TiN in Fm-3m, #225, [11-2]-oriented open step on the nitrogen-terminated (111) face, unreconstructed, one layer high, from the vicinal (243) surface with terraces 8.9 Å wide, lowest-energy edge termination in PBEsol at midway chemical potentials, whose least coordinated atom is N with 3 neighbours, with 1 fewer N atom per period than the crystal and its terraces would have
functional: LDA on rescaled PBEsol geometries
remark: the same calculation in r2SCAN+rVV10 missed its lab check; the unreconstructed terrace may be unstable against steps
step formation energy per period (chemical potentials midway between the pure elements' limits): -1804 meV
step formation energy per length (chemical potentials midway between the pure elements' limits): -352.3 meV/Å
step formation energy per period (Ti-rich, at pure Ti's chemical potential): -3982 meV
step formation energy per period (N-rich, at pure N's chemical potential): 374 meV

4H-SiC, N-vacancy pair (NC–VSi), on the hexagonal site of C and the quasi-cubic site of Si, net spin 1 μB at charge -2 and 0 μB at charge -3
functional: HSE
remark: such values missed their lab check
relaxation energy (charge -2, from the geometry of charge -3): 0.36 eV
Huang Rhys factor (charge -2, from the geometry of charge -3): 4.9
effective phonon energy (charge -2, along the -2/-3 configuration coordinate): 66 meV
relaxation energy (charge -3, from the geometry of charge -2): 0.40 eV
Huang Rhys factor (charge -3, from the geometry of charge -2): 5.2
effective phonon energy (charge -3, along the -2/-3 configuration coordinate): 71 meV

Ce-doped Zn2SnO4 (P4122) with 3.12% of the Zn sites substituted (7.7×10²⁰ cm⁻³), periodic array of neutral dopants, site beside 4 O, at the undoped r2SCAN lattice, no spin-orbit coupling
functional: LAK on r2SCAN geometries
remark: not checked against measurements; the relaxation didn't fully converge
mean energy of the second-lowest majority-spin Ce f level in the conduction band (above the valence band edge): 4.32 eV
bottom of the second-lowest majority-spin Ce f level in the conduction band (above the valence band edge): 4.20 eV
top of the second-lowest majority-spin Ce f level in the conduction band (above the valence band edge): 4.42 eV
filling of the second-lowest majority-spin Ce f level in the conduction band: 0.0 %
share on Ce of the second-lowest majority-spin Ce f level in the conduction band: 92 %

bare Al(111), ordered monolayer of the phosphonic acid C11H26NO3P (R-PO(OH)2 → RPO3H* + ½ H2, R = 11-aminoundecyl), 4.15 molecules per nm², 2 per cell
functional: rev-vdW-DF2
remark: not checked against measurements; a thicker slab binds a little more weakly
reaction energy per molecule (from the uncoated surface and the gas, negative if favourable): -3.42 eV
reaction energy per area (from the uncoated surface and the gas, negative if favourable): -14.2 eV/nm²

amorphous In-Zn oxide (In:Zn = 5:1), O atom (neighbours In at 2.14 Å (which has 6 O), In at 2.16 Å (5 O), In at 2.16 Å (6 O), In at 2.32 Å (6 O)), defect-free, quenched sample 1, 1 eV broadening, energy scale calibrated to ZnO's measured peak
functional: r2SCAN with a full core hole
remark: such values missed their lab check; a learned potential made the glass
onset of the O K-edge absorption (where the cross-section reaches 0.25 Mb): 531.52 eV
centroid of the O K-edge absorption (over 528 to 548 eV): 538.26 eV
peak energy of the O K-edge absorption (1st of 4 peaks): 533.2 eV
peak energy of the O K-edge absorption (2nd of 4 peaks): 537.0 eV
peak energy of the O K-edge absorption (3rd of 4 peaks): 539.0 eV
peak energy of the O K-edge absorption (4th of 4 peaks): 544.2 eV

MoF5 adsorbed on Si-terminated tetragonal MoSi2(112) precovered with 5.6 I per nm², 1.24 nm² cell
functional: r2SCAN+rVV10//rev-vdW-DF2
remark: the same calculation in rev-vdW-DF2 missed its lab check on clean surfaces; the surface itself rearranges; the layer rearranges into a higher form than its reference, and a lower one may exist; the search may have missed a lower arrangement of the layer; it binds differently on the clean surface
change in adsorption energy from the clean surface (positive if weaker): 2.00 eV

Cl:Si0.5Ge0.5(100)-2×1 with one terminal Cl on each of the two atoms of every dimer, one impact of a neutral 15 eV Ar atom, incident along the normal, on a line that passes 0.53 Å from Cl 2.0 Å above the top and 1.22 Å from Ge at the top, slab at 0 K, depths below the host's highest atom, negative above it
functional: r2SCAN molecular dynamics
remark: one trajectory, not a mean
kinetic energy of the projectile (at 1.3 fs): 15.01 eV
kinetic energy of the projectile (at 8.9 fs): 14.94 eV
kinetic energy of the projectile (at 16.6 fs): 14.08 eV
kinetic energy of the projectile (at 25 fs): 9.02 eV
kinetic energy of the projectile (at 29.2 fs): 5.08 eV
kinetic energy of the projectile (at 41.7 fs): 2.10 eV

orthorhombic Hf0.5Zr0.5O2(100) on amorphous SiO2, Zr atom (bonded to 6 O at 1.99 to 2.26 Å; 2.1 Å from the defect's centre; 4.1 Å into the orthorhombic Hf0.5Zr0.5O2 from the interface) at an O vacancy (charge 0; 5.9 Å into the orthorhombic Hf0.5Zr0.5O2 from the interface) in a stack
functional: PBEsol ΔSCF on HSE06 geometries
remark: atoms' shifts narrowly missed their lab check; one small model of the interface; the alloy is an ordered stand-in
core-level Zr 3d binding-energy shift (relative to the mean line inside the orthorhombic Hf0.5Zr0.5O2 without the defect): -0.71 eV
initial-state part of the Zr 3d shift (relative to the mean line inside the orthorhombic Hf0.5Zr0.5O2 without the defect): -0.21 eV
final-state (screening) part of the Zr 3d shift (relative to the mean line inside the orthorhombic Hf0.5Zr0.5O2 without the defect): -0.50 eV

HfB2 in P6/mmm, Ir migration by the vacancy mechanism, on Hf's site, paired with a vacancy of Hf, rich limits set by the pure elements or spontaneous vacancies, ignoring other compounds
functional: r²SCAN
remark: this method missed its lab check; may not be converged with the cell's size; diffusion in real samples may be far faster
activation energy of diffusion with equilibrium vacancies (Hf-rich): 9.10 eV
activation energy of diffusion with equilibrium vacancies (B-rich): 5.89 eV

monoclinic (P21/c) Hf0.5Zr0.5O2 with Ta on 12.5% of the cation sites and N on 6.25% of the anion sites, stress-free, one quasi-random Hf14Zr14Ta4O60N4 cell
functional: HSE06 on r2SCAN+rVV10 geometries
remark: not checked against measurements
highest filled level relative to the polar Pca21 phase's (aligned at the anions): -0.14 eV
lowest empty level relative to the polar Pca21 phase's (aligned at the anions): -0.04 eV

hydroxylated (-111) surface of monoclinic HfO2 (2.3 terminal OH/nm², 2.3 bridging OH/nm², 2.3 H2O/nm²), surface Hf atom (bonded to 6 O, and to N of the adsorbate; 1.9 Å below the adsorbate-free surface's top heavy atom) beside intact adsorbed pyridine, coverage 0.76 per nm²
functional: HSE06 ΔSCF on r2SCAN+rVV10 geometries
remark: its lab check passed, but had no case like this; less sure for a transition metal in a compound
core-level Hf 4f7/2 binding-energy shift (relative to the substrate's own line): 0.24 eV

GaN(10-10) with one NH2 on each surface Ga atom and one H on each surface N atom, surface N atom (bonded to 2 H and Ga, and to Hf of the adsorbate; 0.1 Å above the adsorbate-free surface's top heavy atom; one of 2 alike) beside intact adsorbed HfCl4, coverage 1.01 per nm²
functional: PBEsol ΔSCF on r2SCAN+rVV10 geometries
remark: its lab check passed, but had no case like this
core-level N 1s binding energy (from the vacuum level of the adsorbate-free surface, calibrated to one measured line): 402.66 eV
core-level N 1s binding-energy shift (relative to the substrate's own line): 1.42 eV